Computed values

α-cristobalite SiO2(101) with 4.9 F per nm², ligand transfer F* + SnCl2 → Cl* + SnFCl, which hands Cl to a top Si atom (originally bonded to 3 O and 1 F), 1.63 nm² cell by transition-state theory on rev-vdW-DF2//r²SCAN+rVV10 (remark: r2SCAN+rVV10 missed its lab check on barriers; a lower path may exist) → log10 of the rate of crossing the barrier in s⁻¹ (from the gas at 1 Torr, per free site, 150 °C) -9.1, log10 of the rate of crossing the barrier in s⁻¹ (from the gas at 1 Torr, per free site, 250 °C) -7.2, log10 of the rate of crossing the barrier in s⁻¹ (from the gas at 1 Torr, per free site, 350 °C) -5.9, log10 of the rate constant of crossing the barrier in s⁻¹ (from the adsorbed state, 150 °C) -2.0, log10 of the rate constant of crossing the barrier in s⁻¹ (from the adsorbed state, 250 °C) 0.7, log10 of the rate constant of crossing the barrier in s⁻¹ (from the adsorbed state, 350 °C) 2.6